rhombohedral ScHoSb$_{2}$ (R-3m), (11-20) surface, 4.2 Å thick layer
functional: PBEsol
surface energy: 0.80 J m-2

tetragonal ordered Hf$_{0.2}$Ti$_{0.8}$N (I4/m), (001) surface, 8.7 Å thick layer
functional: PBE
surface energy: 1.32 J m-2

tetragonal TaNb$_{2}$CN$_{2}$ (I4mm), (110) surface, 6.6 Å thick layer
functional: PBEsol
surface energy: 1.65 J m-2

monoclinic CoReSi$_{2}$ (P2$_{1}$), (001) surface, 9.3 Å thick layer
functional: MACE-MPA-0 (machine-learned potential)
surface energy: 2.50 J m-2

monoclinic Al$_{8}$Co$_{3}$ (C2/m), (100) surface, 4.0 Å thick layer
functional: SevenNet-0 (machine-learned potential)
surface energy: 1.24 J m-2

MnP-type NiGe, (001) surface, 11.5 Å thick layer
functional: LDA
remark: doubtful: it includes the strain energy of another functional's geometry
surface energy: 1.78 J m-2

marcasite-type OsP$_{2}$, (010) surface, 14.7 Å thick layer
functional: PBEsol
surface energy: 2.15 J m-2

trigonal In$_{3}$NPAs (P3m1), (11-20) surface, 7.9 Å thick layer
functional: r2SCAN
surface energy: 0.44 J m-2

rhombohedral TaTiCN (R3m), (11-20) surface, 4.6 Å thick layer
functional: PBE
remark: doubtful: it includes the strain energy of another functional's geometry
surface energy: 3.16 J m-2

rhombohedral Be$_{4}$CdS$_{3}$Se$_{2}$ (R3m), (11-20) surface, 7.2 Å thick layer
functional: PET-OMAD-S (machine-learned potential)
surface energy: 0.40 J m-2

trigonal WTaN$_{2}$ (P3m1), (11-20) surface, 9.1 Å thick layer
functional: PET-OMat-S (machine-learned potential)
surface energy: 1.03 J m-2

trigonal ordered Hg$_{0.5}$Zn$_{0.5}$S (P3m1), (11-20) surface, 5.9 Å thick layer
functional: PET-OMat-S (machine-learned potential)
surface energy: 0.21 J m-2

trigonal Mg$_{2}$AsI (P3m1), (11-20) surface, 8.2 Å thick layer
functional: PBE
remark: doubtful: it includes the strain energy of another functional's geometry
surface energy: 0.42 J m-2

WMoC (R3m), (11-20) surface, 6.0 Å film
functional: optB88-vdW
remark: doubtful: it includes the strain energy of another functional's geometry
surface energy: 3.45 J m-2

delta′-NbN (P6$_{3}$/mmc), (10-10) surface, 7.7 Å thick layer
functional: PBE
surface energy: 2.15 J m-2

tetragonal ordered Sc$_{0.5}$Ga$_{0.25}$Al$_{0.25}$N (P4/mmm), (110) surface, 6.5 Å thick layer
functional: PBEsol
surface energy: 1.12 J m-2

tetragonal AgInTe$_{2}$ (P-42$_{1}$m), (100) surface, 11.0 Å thick layer
functional: r²SCAN+D3(BJ)
remark: doubtful: it includes the strain energy of another functional's geometry
surface energy: 0.35 J m-2

rock-salt BaTe (Fm-3m), (110) surface, 14.7 Å film
functional: PBEsol
surface energy: 0.56 J m-2

rhombohedral ordered Mg$_{0.5}$Zn$_{0.5}$O (R-3m), (11-20) surface, 7.6 Å thick layer
functional: LDA
remark: doubtful: it includes the strain energy of another functional's geometry
surface energy: 2.16 J m-2

cubic PdTe$_{2}$ (Pa-3), (001) surface, 13.1 Å thick layer
functional: PET-MAD-S 1.6 (machine-learned potential)
surface energy: 0.18 J m-2

tetragonal Ni$_{3}$Pd$_{2}$ (I4/mmm), (110) surface, 5.7 Å thick layer
functional: PBE
surface energy: 1.75 J m-2

orthorhombic CrTi$_{2}$N$_{3}$ (Immm), (010) surface, 4.2 Å thick layer
functional: PW91
remark: doubtful: it includes the strain energy of another functional's geometry
surface energy: 1.19 J m-2

cubic Al$_{3}$Ir (Pm-3m), (111) surface, 13.3 Å thick layer
functional: r2SCAN
remark: doubtful: it includes the strain energy of another functional's geometry
surface energy: 1.00 J m-2

YAlSi (Cmcm), (110) surface, 11.2 Å film
functional: PET-OMat-S (machine-learned potential)
surface energy: 1.32 J m-2